{"formula": "WMoTe4", "sg": "P-6m2", "xc": "WC", "theoretical smallest direct gap [eV]": 0.926}
{"formula": "Ba₂Sr₂Ni₃F₁₄", "sg": "P6̄2m", "xc": "PBE+U", "volume [Å³/atom]": 14.7}
{"formula": "LaIrGe", "sg": "I41md", "xc": "DFT-r2SCAN", "theoretical band gap [eV]": 0.00, "experiment": "band gap 0 eV (tI12 (LaPtSi), a metal, no gap)"}
{"formula": "CuFe₅Pt₂", "sg": "Cmmm", "xc": "MACE-MPA-0 (machine-learned potential)", "volume [Å³/atom]": 13.1}
{"formula": "NbMo₃C₂N₂", "sg": "Pm", "xc": "DFT-r2SCAN", "density of states within about 0.2 eV of the Fermi level [states/eV per atom]": 0.250}
{"formula": "BiTeI", "case": "2D slab, strained +1% along both in-plane axes", "xc": "HSE03", "remark": "doubtful", "electron affinity [eV]": 4.39}
{"formula": "La₂FeAlO₆", "sg": "P4/mmm", "case": "under an applied pressure of 5 GPa", "xc": "PET-OMat-S (machine-learned potential)", "volume [Å³/atom]": 11.0}
{"formula": "ScIn₂GaO₆", "sg": "R3", "case": "-2.4% equibiaxial strain in (0001)", "xc": "DFT (LDA)", "energy relative to the unstrained cell [meV/atom]": 15.36, "mean in-plane stress, positive in tension [GPa]": -9.096}